Computed values

compound  space group  method  average DOS within approximately ±0.2 eV of the Fermi level [states/eV per atom]
InGa3As2Bi2  No. 38  AM05  0.076